{"compound": "Ga3AlAs2P2", "space_group": "No. 1", "system": "germanium at the gallium position (Ge_Ga) (site 3 of 3), 1 out of 12", "method": "PBEsol", "substitution energy E_sub [eV]": 1.5}
{"compound": "Th2SiGeO8", "space_group": "No. 119", "system": "aluminum at the germanium position (Al_Ge), 1 out of 4", "method": "PET-OMat-S (machine-learned potential)", "substitution energy E_sub [eV]": -2.2}